Computed values

Task: estimate the HSE result for the (110) surface of NiTa2O6 in P42/mnm (ending in 2 O over O, from the bulk band edges).
Answer: valence band maximum below the vacuum level 8.74 eV

Q: What does HSE give for a (1 0 -2)-oriented surface of Gd(SO4)(OH) in P21/c (O-terminated, with O and H beneath, from the bulk band edges)?
A: The valence band maximum below the vacuum level is 8.75 eV.

Task: estimate the r²SCAN result for the (110) surface of YWN3 in C2/c (ending in half a plane of N over Y, from the bulk band edges).
Answer: valence band maximum below the vacuum level 6.02 eV

Q: What does HSE give for the KEuPdO3 (1 0 0) surface in C2/m (O-terminated, with EuO beneath, from the bulk band edges)?
A: The valence band maximum below the vacuum level is 3.98 eV.

Task: estimate the HSE result for a (0 0 1)-oriented surface of Zn2MoO4(SeO3) in P21 (OSe-terminated, with 2 O beneath, from the bulk band edges).
Answer: valence band maximum below the vacuum level 8.36 eV

Task: estimate the HSE result for the cubic magnesium nitride (1 1 0) surface (Mg3N-terminated, with 2 N beneath, from the bulk band edges).
Answer: valence band maximum below the vacuum level 5.03 eV

As measured, PbTe (Fm-3m) has an ionisation energy of 5 eV (photoemission threshold).
Task: estimate the r2SCAN+rVV10 result for the rock-salt lead telluride (1 0 0) surface in Fm-3m (PbTe-terminated, with PbTe beneath, from the bulk band edges).
Answer: valence band maximum below the vacuum level 4.83 eV

Task: estimate the r2SCAN+rVV10 result for the silver triflate (11-20) surface in R-3 (terminated by half a layer of Ag2C2S2, with F beneath, from the bulk band edges).
Answer: valence band maximum below the vacuum level 6.70 eV